With HSE06 on r2SCAN geometries, we obtain for an O atom (of a hydroxyl; neighbours Zn at 1.95 Å (which has 4 O), Zn at 2.02 Å (4 O), Zn at 2.30 Å (5 O); H at 0.974 Å; 0.97 Å from the defect) at interstitial H (charge -1; as a hydroxyl; nearest metals Zn at 2.6 Å, Zn at 2.6 Å, Zn at 2.6 Å, Ga at 2.7 Å and Zn at 2.7 Å) in amorphous indium gallium zinc oxide with an atomic ratio of In:Ga:Zn = 1:3:6 (remark: such values missed their lab check; a learned potential made the glass; metals trap two of the electrons, and in HSE06 such forms are almost never as stable as charge +1; includes a lasting rearrangement of the glass) a ¹⁷O C_Q of -5.17 MHz and an electric field gradient asymmetry parameter of 0.62.
Calculations on an O atom (bonded to 1 Ga and 2 Zn; 3.78 Å from the defect) at an O vacancy (charge 0; the missing O was bonded to 2 Ga and 1 Zn; nearest metals Ga at 1.5 Å, Ga at 1.6 Å, Zn at 3.3 Å, Ga at 3.3 Å and Ga at 3.5 Å) in amorphous gallium-zinc oxide (2:1 Ga:Zn) with LAK on r2SCAN geometries (remark: such values missed their lab check; a learned potential made the glass; the sign means little, as η is near 1) yield a ¹⁷O C_Q of -4.09 MHz.
Calculations on an O atom (neighbours Zn at 1.93 Å (which has 3 O), Zn at 1.96 Å (4 O), Zn at 1.97 Å (4 O), Zn at 2.13 Å (5 O); 2.8 Å from the defect) at an O vacancy holding two H (charge 0; as two H on metals; the missing O was bonded to 1 In, 1 Ga and 2 Zn; nearest metals Ga at 1.8 Å, Zn at 2.1 Å, In at 2.4 Å, Zn at 2.6 Å and Ga at 3.3 Å) in amorphous indium gallium zinc oxide with an atomic ratio of In:Ga:Zn = 1:1:4 with HSE06 on r2SCAN geometries (remark: such values missed their lab check; a learned potential made the glass) yield a ¹⁷O C_Q of 2.95 MHz and an electric field gradient asymmetry parameter of 0.46.
With r2SCAN, we obtain for an O atom (bonded to 1 In and 3 Zn; 3.33 Å from the defect) at an O vacancy (charge 0; the missing O was bonded to 1 In and 2 Zn; nearest metals Zn at 1.4 Å, Zn at 1.7 Å, In at 1.9 Å, Zn at 3.4 Å and Zn at 3.5 Å) in amorphous indium-zinc oxide (1:1 In:Zn) (remark: such values missed their lab check; a learned potential made the glass; the sign means little, as η is near 1) a ¹⁷O C_Q of 2.69 MHz and an electric field gradient asymmetry parameter of 0.96.